a-InGaZnO4 at a low density of 5.24 g/cm³, O atom (neighbours Zn at 1.91 Å (which has 4 O), Zn at 1.97 Å (4 O), In at 2.11 Å (6 O)), pristine structure from quench run 3; LAK ΔSCF on r2SCAN geometries (remark: not checked against measurements; a learned potential made the glass); core-electron binding energy shift ΔCEBE of O 1s from the O mean in the defect-free film: -0.80 eV